We ran r2SCAN+rVV10 on K2LaP2S7 (P21/c) and found that its n(K 3p) per atom summed over filled states is 6.0, its band center ε_3p − E_VBM of occupied K states is -12.87 eV, its n(La 5d) per atom summed over filled states is 1.7, its n(La 4f) per atom summed over filled states is 0.2, its band center ε_4f − E_VBM of occupied La states is -1.21 eV and its n(P 3p) per atom summed over filled states is 2.9.

When Cs₂KAg₂F₇ (I4/mmm, No. 139) is calculated with r2SCAN, the n(Cs 5p) per atom summed over filled states is 5.9, the centroid of the occupied Cs 5p PDOS (E_F = 0) is -6.99 eV, the n(K 3p) per atom summed over filled states is 6.0, the centroid of the occupied K 3p PDOS (E_F = 0) is -12.17 eV, the n(Ag 4d) per atom summed over filled states is 9.4 and the centroid of the occupied Ag 4d PDOS (E_F = 0) is -2.85 eV.

We ran r2SCAN on Mg₂Ni₃Si (P6₃/mmc, No. 194) and found that its n(Ni 3d) per atom summed over filled states is 9.0, its centroid of the occupied Ni 3d PDOS (E_F = 0) is -2.00 eV, its n(Si 3p) per atom summed over filled states is 3.5 and its centroid of the occupied Si 3p PDOS (E_F = 0) is -4.21 eV.

When HfRu6Ga5 (Cmmm) is calculated with r2SCAN, the n(Ga 4p) per atom summed over filled states is 2.1 and the centroid of the occupied Ga 4p PDOS (E_F = 0) is -3.70 eV.

When Cu2Ti3V(PO4)6 (P1) is calculated with r2SCAN+U, the n(P 3p) per atom summed over filled states is 1.0, the centroid of the occupied P 3p PDOS (E_F = 0) is -7.21 eV, the n(O 2p) per atom summed over filled states is 5.0 and the centroid of the occupied O 2p PDOS (E_F = 0) is -4.97 eV.

When Ca2PbPtO6 (P21/c) is calculated with r2SCAN, the n(Pb 6s) per atom summed over filled states is 1.0, the band center ε_6s − E_VBM of occupied Pb states is -7.92 eV, the n(Pb 6p) per atom summed over filled states is 0.9, the band center ε_6p − E_VBM of occupied Pb states is -4.56 eV, the n(Pt 5d) per atom summed over filled states is 7.6 and the band center ε_5d − E_VBM of occupied Pt states is -3.74 eV.

When La₂RuN₃ (Immm, No. 71) is calculated with r2SCAN, the n(N 2p) per atom summed over filled states is 3.9 and the centroid of the occupied N 2p PDOS (E_F = 0) is -2.78 eV.

When C12H11N3O (P21) is calculated with r2SCAN+rVV10, the n(N 2p) per atom summed over filled states is 3.2 and the band center ε_2p − E_VBM of occupied N states is -5.50 eV.

We ran r2SCAN on La₂Fe₃Sn₅ (C2/m, No. 12) and found that its n(Sn 5s) per atom summed over filled states is 1.4, its centroid of the occupied Sn 5s PDOS (E_F = 0) is -7.67 eV, its n(Sn 5p) per atom summed over filled states is 2.8 and its centroid of the occupied Sn 5p PDOS (E_F = 0) is -2.96 eV.

When C₁₃H₁₈BF₄NO₂ (P2₁, No. 4) is calculated with r2SCAN+rVV10, the n(O 2p) per atom summed over filled states is 4.4, the band center ε_2p − E_VBM of occupied O states is -3.59 eV, the n(N 2p) per atom summed over filled states is 3.8, the band center ε_2p − E_VBM of occupied N states is -7.76 eV, the n(F 2p) per atom summed over filled states is 5.6 and the band center ε_2p − E_VBM of occupied F states is -4.42 eV.

When BaMn2C2 (I4/mmm) is calculated with r2SCAN, the n(Ba 5p) per atom summed over filled states is 6.0, the centroid of the occupied Ba 5p PDOS (E_F = 0) is -14.47 eV, the n(Mn 3d) per atom summed over filled states is 5.7, the centroid of the occupied Mn 3d PDOS (E_F = 0) is -3.06 eV, the n(C 2p) per atom summed over filled states is 3.7 and the centroid of the occupied C 2p PDOS (E_F = 0) is -3.79 eV.

We ran r2SCAN on Ag₅Au₆Zn (Cmmm, No. 65) and found that its n(Ag 4d) per atom summed over filled states is 9.9, its centroid of the occupied Ag 4d PDOS (E_F = 0) is -4.71 eV, its n(Au 5d) per atom summed over filled states is 9.8, its centroid of the occupied Au 5d PDOS (E_F = 0) is -4.49 eV, its n(Zn 3d) per atom summed over filled states is 10 and its centroid of the occupied Zn 3d PDOS (E_F = 0) is -7.78 eV.

When Nb₂Ru₅Ir (Pbam, No. 55) is calculated with r2SCAN, the n(Nb 4d) per atom summed over filled states is 4.1, the centroid of the occupied Nb 4d PDOS (E_F = 0) is -2.93 eV, the n(Ru 4d) per atom summed over filled states is 7.2, the centroid of the occupied Ru 4d PDOS (E_F = 0) is -2.64 eV, the n(Ir 5d) per atom summed over filled states is 7.8 and the centroid of the occupied Ir 5d PDOS (E_F = 0) is -3.36 eV.

We ran r2SCAN+rVV10 on PdPt₅Te₁₂ (C2/m, No. 12) and found that its n(Te 5p) per atom summed over filled states is 4.1 and its centroid of the occupied Te 5p PDOS (E_F = 0) is -3.67 eV.

We ran r2SCAN+rVV10 on C₁₇H₁₁Cl₂CuN₃ (P-1, No. 2) and found that its n(Cu 3d) per atom summed over filled states is 9.3, its band center ε_3d − E_VBM of occupied Cu states is -2.35 eV, its n(C 2p) per atom summed over filled states is 2.7, its band center ε_2p − E_VBM of occupied C states is -5.44 eV, its n(N 2p) per atom summed over filled states is 3.5 and its band center ε_2p − E_VBM of occupied N states is -5.27 eV.

We ran r2SCAN+U on MnFe₂Sb₂(PO₄)₆ (R-3, No. 148) and found that its n(Mn 3d) per atom summed over filled states is 5.1, its band center ε_3d − E_VBM of occupied Mn states is -1.98 eV, its n(Fe 3d) per atom summed over filled states is 5.6, its band center ε_3d − E_VBM of occupied Fe states is -5.74 eV, its n(Sb 5s) per atom summed over filled states is 0.6 and its band center ε_5s − E_VBM of occupied Sb states is -10.47 eV.

We ran r2SCAN+rVV10 on Rb₂Pu₂HfS₆ (C2/m, No. 12) and found that its n(S 3p) per atom summed over filled states is 4.7 and its band center ε_3p − E_VBM of occupied S states is -2.91 eV.

When Sc₂CAs (P6₃/mmc, No. 194) is calculated with r2SCAN, the n(Sc 3d) per atom summed over filled states is 1.7, the n(C 2p) per atom summed over filled states is 3.5, the centroid of the occupied C 2p PDOS (E_F = 0) is -1.74 eV, the n(As 4s) per atom summed over filled states is 1.7, the centroid of the occupied As 4s PDOS (E_F = 0) is -10.64 eV and the n(As 4p) per atom summed over filled states is 3.8.

We ran r2SCAN on Cs₂ZrTe₃O₁₂ (R-3m, No. 166) and found that its n(Te 5p) per atom summed over filled states is 1.2, its band center ε_5p − E_VBM of occupied Te states is -5.55 eV, its n(O 2p) per atom summed over filled states is 5.0 and its band center ε_2p − E_VBM of occupied O states is -2.17 eV.

We ran r2SCAN on Ti₅In₂Si₂ (Cmce, No. 64) and found that its n(Ti 3d) per atom summed over filled states is 3.0, its centroid of the occupied Ti 3d PDOS (E_F = 0) is -1.52 eV, its n(In 5s) per atom summed over filled states is 1.2, its centroid of the occupied In 5s PDOS (E_F = 0) is -5.85 eV, its n(In 5p) per atom summed over filled states is 2.4 and its centroid of the occupied In 5p PDOS (E_F = 0) is -2.36 eV.

When Y₁₂Fe₃In₂ (I4/mmm, No. 139) is calculated with r2SCAN, the n(In 5p) per atom summed over filled states is 2.7 and the centroid of the occupied In 5p PDOS (E_F = 0) is -1.53 eV.

We ran r2SCAN+rVV10 on C₁₄H₁₈Cl₂N₂ (C2, No. 5) and found that its n(Cl 3p) per atom summed over filled states is 5.7 and its band center ε_3p − E_VBM of occupied Cl states is -0.89 eV.

When Ra₂AlCmO₅ (P2₁/m, No. 11) is calculated with r2SCAN, the n(O 2p) per atom summed over filled states is 5.2 and the band center ε_2p − E_VBM of occupied O states is -2.64 eV.

When C₁₈H₁₂N₆ (P-1, No. 2) is calculated with r2SCAN+rVV10, the n(C 2p) per atom summed over filled states is 2.7, the band center ε_2p − E_VBM of occupied C states is -4.63 eV, the n(H 1s) per atom summed over filled states is 0.7, the band center ε_1s − E_VBM of occupied H states is -5.51 eV, the n(N 2p) per atom summed over filled states is 3.6 and the band center ε_2p − E_VBM of occupied N states is -3.06 eV.

When PdCu₂Ga₈ (C2/m, No. 12) is calculated with r2SCAN, the n(Pd 4d) per atom summed over filled states is 9.2, the centroid of the occupied Pd 4d PDOS (E_F = 0) is -4.03 eV, the n(Cu 3d) per atom summed over filled states is 9.7, the centroid of the occupied Cu 3d PDOS (E_F = 0) is -3.83 eV, the n(Ga 4s) per atom summed over filled states is 1.2 and the centroid of the occupied Ga 4s PDOS (E_F = 0) is -6.11 eV.

We ran r2SCAN on NbCuGa (P2₁/m, No. 11) and found that its n(Nb 4d) per atom summed over filled states is 4.3, its centroid of the occupied Nb 4d PDOS (E_F = 0) is -2.01 eV, its n(Cu 3d) per atom summed over filled states is 9.7, its centroid of the occupied Cu 3d PDOS (E_F = 0) is -3.28 eV, its n(Ga 4s) per atom summed over filled states is 1.1 and its centroid of the occupied Ga 4s PDOS (E_F = 0) is -7.10 eV.

When CuBi (Pmma, No. 51) is calculated with r2SCAN+rVV10, the n(Cu 3d) per atom summed over filled states is 9.8, the centroid of the occupied Cu 3d PDOS (E_F = 0) is -3.19 eV, the n(Bi 6s) per atom summed over filled states is 1.9, the centroid of the occupied Bi 6s PDOS (E_F = 0) is -10.94 eV, the n(Bi 6p) per atom summed over filled states is 3.3 and the centroid of the occupied Bi 6p PDOS (E_F = 0) is -3.11 eV.

When Ca₂PdZn₄Ga₃ (P-4m2, No. 115) is calculated with r2SCAN, the n(Pd 4d) per atom summed over filled states is 9.5, the centroid of the occupied Pd 4d PDOS (E_F = 0) is -3.05 eV, the n(Zn 3d) per atom summed over filled states is 10, the centroid of the occupied Zn 3d PDOS (E_F = 0) is -7.53 eV, the n(Ga 4s) per atom summed over filled states is 1.6 and the centroid of the occupied Ga 4s PDOS (E_F = 0) is -6.47 eV.

When ordered Sr₀.₇₅Ca₀.₂₅Sn₃ (P4/mmm, No. 123) is calculated with r2SCAN, the n(Sn 5s) per atom summed over filled states is 1.7, the centroid of the occupied Sn 5s PDOS (E_F = 0) is -6.86 eV, the n(Sn 5p) per atom summed over filled states is 2.7 and the centroid of the occupied Sn 5p PDOS (E_F = 0) is -2.60 eV.

We ran r2SCAN on cubic SrTiO3 (Pm-3m) and found that its n(Ti 3d) per atom summed over filled states is 2.0, its band center ε_3d − E_VBM of occupied Ti states is -3.40 eV, its n(O 2p) per atom summed over filled states is 5.1 and its band center ε_2p − E_VBM of occupied O states is -2.30 eV.

We ran r2SCAN on La6SnGe2 (Immm) and found that its n(Sn 5p) per atom summed over filled states is 2.9, its centroid of the occupied Sn 5p PDOS (E_F = 0) is -1.72 eV, its n(Ge 4s) per atom summed over filled states is 1.3, its centroid of the occupied Ge 4s PDOS (E_F = 0) is -8.11 eV, its n(Ge 4p) per atom summed over filled states is 2.8 and its centroid of the occupied Ge 4p PDOS (E_F = 0) is -2.07 eV.

When Sr₈Bi₅Cl (I-4, No. 82) is calculated with r2SCAN+rVV10, the n(Bi 6s) per atom summed over filled states is 1.8, the band center ε_6s − E_VBM of occupied Bi states is -9.93 eV, the n(Bi 6p) per atom summed over filled states is 4.9, the band center ε_6p − E_VBM of occupied Bi states is -1.37 eV, the n(Cl 3p) per atom summed over filled states is 5.8 and the band center ε_3p − E_VBM of occupied Cl states is -5.37 eV.